Computed values

formula & symmetry & case & functional & remark & result \\
\hline
monoclinic Sc$_{2}$InN & C2/m & - & LDA & - & density of states within about 0.4 eV of the Fermi level 0.548 states/eV per atom \\
rhombohedral CoNiGeSi$_{3}$ & R3m & - & SevenNet-l3i5 (machine-learned potential) & - & shear modulus (Hill average) 31.98 GPa; Young's modulus (Hill average) 89.97 GPa; elastic constant C11 211.8 GPa; elastic constant C12 142.9 GPa; elastic constant C13 133.1 GPa; elastic constant C33 203.7 GPa \\
tetragonal K$_{2}$CdCl$_{2}$Br$_{2}$ & I4/mmm & on the lattice of Rb2CdCl2Br2 & LDA & - & theoretical smallest direct gap 2.620 eV \\
orthorhombic VAg$_{3}$Au & Cmcm & - & BEEF-vdW & not the ground state; doubtful & energy of formation 0.21 eV/atom \\
trigonal MgCd$_{2}$S$_{3}$ & P-3m1 & -1% biaxial strain in the (0001) plane & r²SCAN+D4 & - & theoretical smallest direct gap 1.989 eV \\
orthorhombic BAl$_{3}$N$_{3}$P & Amm2 & - & r²SCAN & - & energy of formation -1.05 eV/atom \\
Cd2Zn3S2Se3 & R3m & -2% biaxial strain in the (11-20) plane & HSE06 & - & theoretical smallest direct gap 1.770 eV; energy relative to the unstrained cell 6.472 meV/atom; mean in-plane stress, positive in tension -2.155 GPa \\
monoclinic LaWN$_{3}$ (lanthanum tungsten nitride) & P2$_{1}$/m & - & GGA-PBEsol & - & elastic Debye temperature 320.6 K \\